PBEsol gives yttrium bismuth vanadium oxide (YBiV2O8) (I-4m2) an average volume per atom of 14 Å³ per atom. WC predicts that silver aluminum gallium telluride (Ag2AlGaTe4) (I-4) has a bulk modulus B of 52 GPa. mBJ gives SnSiGe2 (I-42d) a calculated largest spacing between adjacent energy levels near the Fermi level of 0.932 eV and a calculated gap between the highest occupied and lowest unoccupied levels of 0.932 eV. PBE0 predicts that Cd substituting for Na in NaYS2 (R-3m) (25% Cd) (remark: doubtful) has a total spin moment ms of the cell of 0.000 μ_B and a largest local spin magnetic moment μ_spin of 0.000 μ_B. optB88-vdW gives a neutral Y self-interstitial in chernovite (YAsO4) (36-atom cell) a total spin moment ms of the cell of 0.997 μ_B and a largest local spin magnetic moment μ_spin of 0.134 μ_B. WC predicts that TiSnS2Se2 (P3m1) (remark: doubtful: it includes the strain energy of another functional's geometry) has an E_f of -0.8 eV/atom. PBE+D3(BJ) gives Al7SnTe2Se2S4 (Cm) (middle pair) (remark: doubtful) a binding energy Eb of the defect pair (negative for attraction) of -0.231 eV. PBE gives a neutral Sc vacancy in ScGaN2 (R-3m) (28-atom cell, from the pure elements) an energy of formation of 8.1 eV.